{"compound": "CaAuLi", "space_group": "Cm", "method": "r2SCAN+SOC", "density of electronic states g(E) within roughly 0.4 eV on either side of the Fermi level [states/eV per atom]": 0.450}